Calculated properties

O_i in a-In-Ga-Zn-O (In:Ga:Zn = 5:1:6), site of a peroxide dumbbell at defect charge 0, one O lying 1.88 Å from Ga and 1.98 Å from Zn, its partner 1.98 and 2.01 Å from two Zn atoms
functional: DD-PBE0
remark: a learned potential made the glass; not checked against measurements, and a related check on crystals missed; a single hole may be bound too weakly; one site in one model; includes a lasting rearrangement of the glass
correlation energy U including structural relaxation: -0.94 eV